Calculated properties

| compound | case | method | distance between the Mo and Br atoms whose bond is broken in the reaction [Å] | MBO(Mo–Br) for the bond broken during the reaction | silicon–bromine distance for the bond that the reaction forms [Å] | bond order (Mayer) of the Si–Br bond formed on going from reactants to products |
|---|---|---|---|---|---|---|
| complex of MoBr3 with SiBrCl3 produced in the gas-phase abstraction reaction between MoBr4 and SiCl3 | spin quartet | ωB97X-D3(BJ) | 2.77 | 0.34 | 2.21 | 1.09 |